monoclinic hafnium dioxide, hydrogen at an interstitial site neighboring hydrogen at an interstitial site, charge +1, spin 1/2, about C1 symmetry, nucleus: Hf with 7 O at 2.05 to 2.24 Å, 3.33 Å from the atom with the most spin
functional: HSE06
remark: hardly checked against measurements for such a metal; this charge is never the stable one; the orbital term is left out, and may be large; the isotropic part lacks core polarization
¹⁷⁷Hf HFC principal value Aii (lowest in magnitude): 14.9 MHz
principal component of A(¹⁷⁷Hf) with the second-largest magnitude: 17.4 MHz
largest-magnitude principal value of the ¹⁷⁷Hf hyperfine tensor: 17.6 MHz

amorphous indium gallium zinc oxide with an atomic ratio of In:Ga:Zn = 1:1:4, O atom (neighbours Zn at 2.01 Å (which has 4 O), Zn at 2.03 Å (4 O), In at 2.14 Å (5 O), In at 2.22 Å (5 O)), defect-free, quenched sample 1, 1 eV broadening, energy scale calibrated to ZnO's measured peak
functional: LAK with a full core hole on r²SCAN geometries
remark: not checked against measurements; a learned potential made the glass
absorption cross-section at the only O K-edge peak: 1.20 Mb

Cu (space group Fm-3m), F-O pair (F on Cu's site and interstitial O), 108-site supercell
functional: RPBE on rescaled r²SCAN geometries
remark: not checked against measurements; the interaction reaches far, so further shells and periodic images may matter; only an order of magnitude, with no vibrational entropy
base-10 logarithm of the mass-action constant for pair formation at 100 °C (dilute solution, concentrations per host atom): 7.9
base-10 logarithm of the mass-action constant for pair formation at 400 °C (dilute solution, concentrations per host atom): 4.1

gaseous AlH(CF3)⁺, singlet, rearranged, cation of: hydrido(trifluoromethyl)aluminium
functional: ωB97X-D3(BJ)
r(Al-H): 1.542 Å
r(Al-C): 2.153 Å

gas-phase dissociative ionization e⁻ + Nb(NtBu)H2 → NbH2 + NtBu⁺ (rearranged) + 2 e⁻
functional: CCSD(T)//ωB97X-D3(BJ)
remark: not checked against measurements; some of this molecule's thresholds have a large triples correction
thermochemical threshold at 0 K: 12.14 eV

α-quartz SiO2 (space group P3221), interstitial N, net spin 0 μB at charge +1 and 1 μB at charge 0
functional: DD-r²SCAN
remark: a lower electronic state was found; such values missed their lab check
vertical transition energy for radiative electron capture, initial charge state +1: 5.05 eV
vertical photoionization energy for electron emission from charge state 0: 8.60 eV
Eem^vert (h⁺ capture, initial q = 0): 1.98 eV
vertical photoionisation energy for hole release from charge state +1: 5.53 eV

the gas-phase reaction BH2N(C(CH3)(NCH3))(CH3) → CH3NC(CH3)NCH2 + BH3
functional: PBE0-D3(BJ)
remark: not checked against measurements
ΔrH(298 K): 294.2 kJ mol⁻¹
ΔrS at 298 K, 1 bar: 151 J/(mol K)

amorphous Al2O3 with 7.2 OH per nm², reaction O-H* + MoO2Br2 → O-MoO2Br* + HBr at a full inhibitor layer of bis(dimethylamino)dimethylsilane (bound by SiMe2(NMe2)2 + H* → SiC4H12N* + C2H7N; 1.8 per nm²), 1.11 nm² cell
functional: r²SCAN+rVV10
remark: not checked against measurements; an unconfirmed saddle; one patch of a glass that a learned potential made; the slab has a lower form
transition-state energy referenced to the reactants at infinite separation: -0.38 eV
activation energy from the adsorbed state: 0.94 eV
transition-state energy difference between the inhibited and uninhibited surfaces (inhibited − uninhibited, each at its best site): 0.65 eV

the gas-phase ion-pair formation e⁻ + ReCl2 → ReCl⁺ + Cl⁻ + e⁻
functional: CCSD(T)//ωB97X-D3(BJ)
remark: not checked against measurements
thermochemical threshold at 0 K: 8.82 eV

Si₀.₅Ge₀.₅(100)-2×1 capped with one F per dimer atom, etch step (*Si)2GeF2 + F(g) → (*Si)GeF3 + *Si• (F• breaking the Ge-Si back bond, from the Ge side; once the site has reacted with 1 F2), at a site where one Ge atom starts bonded to F at 1.72, F at 1.77, Si at 2.39, Si at 2.40 Å, 1.22 nm² cell
functional: r²SCAN+rVV10
remark: one random arrangement of the alloy; the path was followed in a higher electronic state
d(Ge–F) of the new bond in the product: 1.73 Å

a-In-Zn-O (cation ratio In:Zn = 1:1), O atom (bonded to 4 In at 2.11 to 2.32 Å), defect-free, quenched sample 3
functional: LAK on r²SCAN geometries
remark: such values missed their lab check; a learned potential made the glass
¹⁷O quadrupole coupling C_Q (eQV_zz/h): -1.79 MHz

reconstruction of the clean β-phase Ga₂O₃ (010) face, after HCl adsorption (5.1 molecules nm⁻²), 1.37 nm² cell
functional: r²SCAN+rVV10
remark: a rebuilt layer, which a real surface needn't reach
number of cleaved back bonds in the supercell: 14